Calculated properties

[Sn(NH$_2$OH)(OH)(H$_2$O)$_2$]+ in aqueous media, distorted seesaw, singlet, ligand bound by 1 O on N, protonated at amine N; ligand, in any protonation state: hydroxylamine by ωB97M-V/SMD//B3LYP-D4 with no outer waters -> Wiberg bond order from Sn to the ligand's O on N 0.47, Sn–OH Wiberg bond index 0.60, minimum tin–water Wiberg bond index 0.21, max. WBI(Sn–OH2) 0.22